Computed values

Q: What does transition-state theory on rev-vdW-DF2//r²SCAN+rVV10 (no better than guessing on published processes) give for the initial uptake of bis(ethylcyclopentadienyl)ruthenium after the inhibitor (dimethylamino)trimethylsilane (100 Pa; a layer with a one-molecule gap in each cell wherever it stays) on clean Ru(0001) vs. amorphous TiO$_{2}$ with 4.1 OH/nm² (precursor at 10 Pa) (remark: this method missed its lab check on sticking probabilities; first steps on ideal surfaces, not a film's selectivity; one patch of a glass that a learned potential made; this approach missed its lab check on selectivity; uptake on Ru(0001) may be too high; uptake on TiO2 may be too low)?
A: The log10[uptake rate on Ru(0001) / uptake rate on TiO$_{2}$] at 150 °C is 20.6, the log10[uptake rate on Ru(0001) / uptake rate on TiO$_{2}$] at 250 °C is 17.7 and the log10[uptake rate on Ru(0001) / uptake rate on TiO$_{2}$] at 350 °C is 15.7.